DFT results

Q: What does transition-state theory on optB88-vdW//r2SCAN+rVV10 give for the reaction NH2* + aniline → NHPh* + NH3 on α-cristobalite SiO2(101) slab terminated with NH2 at 4.9 groups/nm² (cell footprint 1.63 nm², gas pressure set to 10 Pa) (remark: not checked against measurements; the slab has a lower form; the surface is metastable, as it has a lower form)?
A: The E_a,des of the gaseous product at 250 °C (Arrhenius) is 0.34 eV and the log10 k_des (k_des in s⁻¹) for the gaseous product at 250 °C is 11.8.